Computed values

crystal	space group	theory	electrons per atom (filled shells, Fe 3d)	band centre from the Fermi level (filled shells, Fe 3d) [eV]	electrons per atom (filled shells, Co 3d)	band centre from the Fermi level (filled shells, Co 3d) [eV]
FeCo5	P-1	r2SCAN meta-GGA	6.7	-3.19	7.7	-3.25